AsPRh (110) in P2_1/c, No. 14, 8.0 Å thick film by DFT-HSE06 => E_vac − EF 4.7 eV
CuGaW2O8 in C2/c, F substituting for O (next to 1 Cu and 2 W), 1 in 32 by HISS => calculated highest occupied to lowest unoccupied eigenvalue gap 1.613 eV, net spin magnetisation per cell 1 Bohr magnetons, maximum site-projected spin moment 0.463 Bohr magnetons
NTi3Zn in P6_3/mmc, No. 194, As substitutional on N, sublattice concentration 1/6 by SevenNet-l3i5 (machine-learned potential) => substitution energy 2.7 eV
La2Se3 in R-3c, No. 167 by PET-OMat-S (machine-learned potential) => mean atomic volume 34 Å3/atom
hcp Fe, substitutional Be atom, sublattice concentration 1/36 by PET-OMat-S (machine-learned potential) (remark: doubtful: it relaxed to a cell whose proportions differ from the given one's by over 8%) => substitution energy 0.1 eV
NbPt9Zr2 in P4/mmm, No. 123, Fe substitutional on Pt (site 2 of 4), sublattice concentration 1/18 by r2SCAN+rVV10 (remark: doubtful: the average over energy may be far from the value at the Fermi level itself, and can even change the other way) => N(E) within ~0.4 eV of EF 0.405 states/eV per atom
MgZr3O in Pm-3m, N substituting for O, 1 in 8 by r2SCAN+rVV10 (remark: doubtful: it includes the strain energy of another functional's geometry) => substitution energy 1.4 eV
BaPPd in P-6m2, No. 187, neutral vacancy on the P sublattice, supercell of 24 atoms by MVS (remark: doubtful) => N(E) within ~0.4 eV of EF 0.405 states/eV per atom
TiNbCN in C2/m, (110) surface, 7.8 Å film by DFT-PBEsol => E_vac − EF 3.3 eV
NiPTi in Pnma, No. 62 by SevenNet-l3i5 (machine-learned potential) => mean atomic volume 12 Å3/atom
CoNi7 in Fm-3m, No. 225 by r2SCAN+rVV10 => N(E) within ~0.4 eV of EF 1.033 states/eV per atom, degree of spin polarisation around EF -73.50 %, maximum site-projected spin moment 1.951 Bohr magnetons
AsPTa2 in Cm, No. 8 by DFT-PBEsol => mean atomic volume 16 Å3/atom
Cs2AlH5 in P4/mmm by DFT-HSE06 => bulk elastic modulus 19 GPa
BiInPd4Sb2 in Imm2, No. 44 by DFT-r2SCAN => bulk elastic modulus 110 GPa
MgPdY (001) in Pnma, No. 62, 17.1 Å thick film by DFT-r2SCAN => surface energy 1.2 J m⁻²
AgInTe2 in I-42d, No. 122, Fe substitutional on Ag, sublattice concentration 1/8 by PBEsol+DMFT => largest paramagnetic-state d-shell local moment at long times 2.860 Bohr magnetons, largest instantaneous d-shell moment m_inst 2.915 Bohr magnetons